Simulation summary

ferroelectric orthorhombic (Pca2_1) Hf<sub>0.5</sub>Zr<sub>0.5</sub>O<sub>2</sub>(111) sandwiched between short-circuited Pt(111) electrodes, 6 cation planes thick, ordered alloy, fcc Pt strained to fit the film, abrupt single-domain model, polarization counted from cubic fluorite, with 1/2 O added for each outermost cation at its top interface | TASK on r²SCAN+rVV10 geometries (remark: not checked against measurements; an electrode reconstructed) | difference in electron barrier height averaged over both contacts (upward minus downward polarisation) 0.36 eV
ferroelectric orthorhombic (Pca2_1) Hf<sub>0.5</sub>Zr<sub>0.5</sub>O<sub>2</sub>(111) sandwiched between short-circuited Ir(111) electrodes, 6 cation planes thick, ordered alloy, fcc Ir strained to fit the film, abrupt single-domain model, polarization counted from cubic fluorite, with 1/2 O removed and 1/2 F added for each outermost cation at its top interface | PBEsol on r²SCAN+rVV10 geometries (remark: not checked against measurements) | difference in electron barrier height averaged over both contacts (upward minus downward polarisation) 0.03 eV | energy difference between the two polarisation directions (upward minus downward) -0.05 J/m²
ferroelectric o-phase (Pca21) Hf<sub>0.5</sub>Zr<sub>0.5</sub>O<sub>2</sub> (001) layer between two grounded Mo (110) contacts, 8 cation planes thick, ordered alloy, bcc Mo strained to fit the film, abrupt single-domain model, polarization counted from cubic fluorite, with Nb in place of the metal of the electrode's first plane at its top interface | TASK on r²SCAN+rVV10 geometries (remark: not checked against measurements) | difference in electron barrier height averaged over both contacts (upward minus downward polarisation) 0.01 eV
a shorted capacitor of polar (Pca21) HfO2 (001) between Ti-ended TiN(111) electrodes, 8 cation planes thick, rock-salt TiN strained to fit the film, abrupt single-domain model, polarization counted from cubic fluorite, with 1/2 O removed for each outermost cation at its top interface | LDA on r²SCAN+rVV10 geometries (remark: not checked against measurements; electrons in the film probably pin an interface's barrier) | difference in electron barrier height averaged over both contacts (upward minus downward polarisation) -0.43 eV
shorted capacitor of polar (Pca21) Hf0.5Zr0.5O2 (001) on Ti-ended TiN(111) and under Ta-ended TaN(111), 8 cation planes thick, ordered alloy, rock-salt TiN and rock-salt TaN strained to fit the film, abrupt single-domain model, polarization counted from cubic fluorite | RPBE on r²SCAN+rVV10 geometries (remark: not checked against measurements; an electrode reconstructed) | difference in electron barrier height averaged over both contacts (upward minus downward polarisation) 0.67 eV | energy difference between the two polarisation directions (upward minus downward) -0.46 J/m²
hexagonal wurtzite Al<sub>0.67</sub>Sc<sub>0.33</sub>N(0001) slab between the Ti-terminated (111) surfaces of two TiN electrodes shorted together, 8 cation planes thick, ordered alloy with zigzag chains of the rarer cation, rock-salt TiN strained to fit the film, single domain, with In in place of all the outermost cations at its top interface | LDA on r²SCAN+rVV10 geometries (remark: not checked against measurements; the electrode is strained by up to 5.6%; an interface reacted) | difference in electron barrier height averaged over both contacts (upward minus downward polarisation) -0.86 eV | energy difference between the two polarisation directions (upward minus downward) -2.33 J/m²
ferroelectric t-PbZr<sub>0.5</sub>Ti<sub>0.5</sub>O<sub>3</sub>(001) (P4mm) between (001)-oriented copper plates with no voltage across them, 16 cation planes thick, ending in (Zr,Ti)O2 below and PbO above, ordered alloy, fcc Cu strained to fit the film, single domain | PBEsol on r²SCAN+rVV10 geometries (remark: not checked against measurements; an interface reacted; a band edge may be pinned at the Fermi level) | difference in electron barrier height averaged over both contacts (upward minus downward polarisation) 0.47 eV
a shorted capacitor of polar (Pca21) Hf0.5Zr0.5O2 (001) between O-ended IrO2(100) electrodes, 8 cation planes thick, ordered alloy, rutile IrO2 strained to fit the film, abrupt single-domain model, polarization counted from cubic fluorite, with 1/2 O removed for each outermost cation at its top interface | r²SCAN+rVV10 (remark: not checked against measurements; an electrode reconstructed) | difference in electron barrier height averaged over both contacts (upward minus downward polarisation) 0.79 eV | energy difference between the two polarisation directions (upward minus downward) 0.27 J/m² | V<sub>TE</sub> at which both polarities are equally favorable in energy (first-order estimate) -0.39 V
a shorted capacitor of polar (Pca21) ZrO2 (001) between W(110) electrodes, 8 cation planes thick, bcc W strained to fit the film, abrupt single-domain model, polarization counted from cubic fluorite, with 1/2 H added for each outermost cation at its top interface | TASK on r²SCAN+rVV10 geometries (remark: not checked against measurements) | difference in electron barrier height averaged over both contacts (upward minus downward polarisation) -0.10 eV
polar Pca2_1 Hf<sub>0.5</sub>Zr<sub>0.5</sub>O<sub>2</sub>(001) slab between the Ti faces of two TiN(111) electrodes shorted together, 8 cation planes thick, ordered alloy, rock-salt TiN strained to fit the film, abrupt single-domain model, polarization counted from cubic fluorite, with Pt in place of the metal of the electrode's first plane at its top interface | PBEsol on r²SCAN+rVV10 geometries (remark: not checked against measurements; an electrode reconstructed) | difference in electron barrier height averaged over both contacts (upward minus downward polarisation) 0.35 eV | energy difference between the two polarisation directions (upward minus downward) -2.00 J/m²
short-circuited Pt(111)/wurtzite Al<sub>0.67</sub>Sc<sub>0.33</sub>N(0001)/Pt(111) capacitor, 8 cation planes thick, ordered alloy with zigzag chains of the rarer cation, fcc Pt strained to fit the film, abrupt single-domain model, with Sc in place of all the outermost cations at its top interface | TASK on r²SCAN+rVV10 geometries (remark: not checked against measurements) | difference in electron barrier height averaged over both contacts (upward minus downward polarisation) 0.35 eV